First-principles data

Mg2HfZr4 (Cmmm) | DFT-r2SCAN | interband ε2 (0.5 eV): 90 | interband ε2 (0.75 eV): 75 | interband ε2 (1 eV): 58 | interband ε2 (1.25 eV): 40 | interband ε2 (1.5 eV): 29 | interband ε2 (2 eV): 21
Ba₂Ag₄Sn₅ (Immm, no. 71), tin-119 Mössbauer spectra | DFT-r2SCAN | mean isomer shift against CaSnO3 or SnO2: 2.27 mm/s
NiRu2Pt2 (I4/mmm) | DFT-r2SCAN | states at the Fermi level per eV per atom of its element (Ni 3d): 1.57 | states at the Fermi level per eV per atom of its element (Ru 4d): 0.98 | states at the Fermi level per eV per atom of its element (Pt 5d): 0.57
Bi₂CuIrO₆ (P1̄, no. 2) | r²SCAN+U | electrons per atom (filled shells, Bi 6s): 1.8 | band centre from the Fermi level (filled shells, Bi 6s): -9.41 eV | electrons per atom (filled shells, Bi 6p): 1.3 | band centre from the Fermi level (filled shells, Bi 6p): -4.94 eV | electrons per atom (filled shells, Cu 3d): 9.4 | band centre from the Fermi level (filled shells, Cu 3d): -3.96 eV